According to r2SCAN ΔSCF, P(N) in wurtzite aluminum nitride (P6₃mc, #186) (charge +4, atom: Al with 4 N at 1.83 to 2.01 Å, 2 Al at 2.55 to 2.56 Å and 1 P at 2.57 Å, 2.6 Å from the defect) (remark: such values missed their lab check, which had only other elements; metastable, as the same atoms form a lower defect) has a core-hole screening component of the aluminum 2p XPS chemical shift vs. the defect-free crystal of -0.05 eV.